- one added water molecule (whole or as two hydroxyls) in amorphous InGaZnO4 (cooled at 3 K/ps), at a site beside a void where it rests at charge 0 as two hydroxyls, with O bonded to Ga at 1.92 Å, Zn at 1.96 Å, and O bonded to Ga at 1.92 Å, Zn at 2.06 Å, In at 2.28 Å: HSE06 (relaxed in HSE06) (remark: a learned potential made the glass; not checked against measurements, and a related check on crystals missed; one site in one model) energy as two hydroxyls less that as the whole molecule -0.87 eV